Computed values

- amorphous InGaZnO4 (cooled at 270 K/ps), O atom (bonded to 3 In; 3.78 Å from the defect) at an O vacancy (charge 0; the missing O was bonded to 2 In and 1 Ga; nearest metals Ga at 1.7 Å, In at 2.0 Å, In at 2.5 Å, Zn at 2.9 Å and In at 3.0 Å): r²SCAN (remark: not checked against measurements; a learned potential made the glass; with the core hole its sign may differ) ΔE$_B$(O 1s, initial state) with respect to the pristine-film O average -0.33 eV, initial-state O 1s core-level binding energy shift relative to the same atom in the defect-free structure 0.14 eV